Computed values

Ti3V5O16 [Cm] by r2SCAN+U -> formation energy -2.65 eV/atom
Mg$_{4}$Sb$_{2}$O$_{9}$ [P-3c1, no. 165] by r²SCAN -> formation energy -2.38 eV/atom
NiTa$_{3}$S$_{6}$ [P6$_{3}$22, no. 182] by r²SCAN -> formation energy -1.15 eV/atom
Hg$_{3}$S$_{2}$F$_{2}$ [I2$_{1}$3, no. 199] by r²SCAN -> formation energy -0.90 eV/atom
ErAgS2 [I41md] by r²SCAN -> formation energy -1.55 eV/atom
Gd$_{2}$SCl$_{4}$ [C2/c, no. 15] by r²SCAN -> formation energy -2.55 eV/atom
ZnMo2O7 [P21] by r²SCAN -> formation energy -1.97 eV/atom
Fe(TeO$_{3}$)F [P2$_{1}$/c, no. 14] by r2SCAN+U -> formation energy -1.68 eV/atom